Relaxed structures from a DFT study of the gas-phase ligand exchange Ti(CH3)2Cp2 + SiH3N(CH3)2 → Ti(N(CH3)2)(CH3)Cp2 + SiH3CH3

They can include metastable forms and fragments. Learned potentials proposed many of the starting structures.

A free molecule (13 C, 19 H, 1 N and 1 Ti atoms, singlet), relaxed in ωB97X-D3(BJ):
34
pbc="F F F"
Ti -0.248 -0.054 -0.199
C -1.66 0.209 1.411
H -1.492 -0.546 2.193
H -1.503 1.2 1.866
H -2.714 0.135 1.099
C 1.472 -0.363 2.178
H 2.469 -0.847 2.209
H 1.414 0.321 3.047
H 0.711 -1.132 2.335
N 1.27 0.378 0.941
C 2.273 1.427 0.919
H 3.281 1.002 1.093
H 2.101 2.173 1.722
H 2.314 1.963 -0.033
C -0.964 -1.904 -1.62
H -1.523 -1.702 -2.531
C -1.518 -2.134 -0.35
H -2.578 -2.145 -0.101
C -0.445 -2.368 0.556
H -0.557 -2.596 1.613
C 0.762 -2.253 -0.152
H 1.765 -2.343 0.262
C 0.452 -1.92 -1.495
H 1.174 -1.758 -2.295
C -1.508 1.911 -0.747
H -2.309 2.254 -0.096
C -0.151 2.28 -0.657
H 0.272 2.943 0.094
C 0.554 1.612 -1.694
H 1.621 1.669 -1.905
C -0.375 0.844 -2.425
H -0.142 0.215 -3.281
C -1.647 1.007 -1.826
H -2.573 0.522 -2.133
